Calculated properties

crystal	system	method	remark	weakest principal silicon-29 hyperfine coupling [MHz]	²⁹Si hyperfine parameter A2 (principal values ordered by magnitude) [MHz]	²⁹Si principal hyperfine coupling constant of largest magnitude [MHz]
c-Si	As_Si-Nᵢ associate, charge +1, spin 1/2, about C1 symmetry, nucleus: Si with 1 N at 1.74 Å and 3 Si at 2.29 to 2.63 Å, with the most spin	HSE06	this charge is never the stable one; the isotropic part lacks core polarization	-126	-127	-276